DFT results

| Formula | Functional | Remark | Result |
|---|---|---|---|
| TiN(100) grown on ZrTe(10-10) | r²SCAN+rVV10 | - | work per unit area to separate the interface into two free surfaces 0.696 J m-2; d_min (film–substrate) 3.13 angstrom; contact potential Vc -1.75 eV |
| Ti2N(210) grown on cubic ZnS(110) | r²SCAN+rVV10 | this method failed a lab check: work of separation | work per unit area to separate the interface into two free surfaces 2.24 J m-2 |
| hexagonal MoTe2(0001) grown on PbTe(111) | r²SCAN+rVV10 | - | work per unit area to separate the interface into two free surfaces 0.296 J m-2; d_min (film–substrate) 3.44 angstrom; interface dipole 0.0144 eV |
| BiFeO3(11-20) grown on BaMgF4(010) | r²SCAN+rVV10 | - | work per unit area to separate the interface into two free surfaces 0.815 J m-2; d_min (film–substrate) 2.32 angstrom; interface dipole 0.284 eV |
| Ta(100) grown on monoclinic HfO2(11-1) | r²SCAN+rVV10 | this method failed a lab check: work of separation | work per unit area to separate the interface into two free surfaces 2.30 J m-2 |
| La2O2S(01-11) grown on SrTiO3(100) | r²SCAN+rVV10 | - | work per unit area to separate the interface into two free surfaces 1.51 J m-2; d_min (film–substrate) 1.96 angstrom; interface dipole -0.749 eV |
| CsICl2(0001) grown on MoSe2(0001) | r²SCAN+rVV10 | - | work per unit area to separate the interface into two free surfaces 0.171 J m-2; d_min (film–substrate) 3.27 angstrom; interface dipole 0.126 eV |
| CrB(010) grown on Bi2Te3(0001) | r²SCAN+rVV10 | this method failed a lab check: work of separation | work per unit area to separate the interface into two free surfaces 2.08 J m-2 |
| bilayer AuBr | r²SCAN+rVV10 | - | energy per unit area required to separate the layers 0.254 J m-2; in-plane interlayer spring constant per unit area (k∥) 17.7 GPa/nm; interlayer distance between facing atomic planes 2.35 angstrom |
| Ge(100) grown on Ba2PdF6(100) | r²SCAN+rVV10 | - | work per unit area to separate the interface into two free surfaces 0.839 J m-2; d_min (film–substrate) 1.92 angstrom; interface dipole 0.835 eV |
| InBr(010) grown on InGaAs2(100) [zincblende (110)] | r²SCAN+rVV10 | - | work per unit area to separate the interface into two free surfaces 0.407 J m-2; d_min (film–substrate) 2.72 angstrom; interface dipole -0.522 eV |
| NbPd3(001) grown on Gd3BiO3(100) | r²SCAN+rVV10 | this method failed a lab check: work of separation | work per unit area to separate the interface into two free surfaces 2.42 J m-2 |
| Sr3SiO5(100) grown on triclinic HfZrO4(101) [baddeleyite (-101)] | r²SCAN+rVV10 | - | work per unit area to separate the interface into two free surfaces 2.00 J m-2; d_min (film–substrate) 2.06 angstrom; interface dipole -2.40 eV |
| R-3m TlSbTe2(0001) on Fm-3m MgSe(100) | r²SCAN+rVV10 | - | work per unit area to separate the interface into two free surfaces 0.268 J m-2; d_min (film–substrate) 3.02 angstrom; interface dipole -0.357 eV |
| Sn(110) grown on PtAl(111), fit 4 | r²SCAN+rVV10 | - | work per unit area to separate the interface into two free surfaces 2.62 J m-2; d_min (film–substrate) 2.63 angstrom; contact potential Vc -0.0823 eV |
| NdTe(100) grown on BaHBr(001) | r²SCAN+rVV10 | this method failed a lab check: work of separation | work per unit area to separate the interface into two free surfaces 0.707 J m-2 |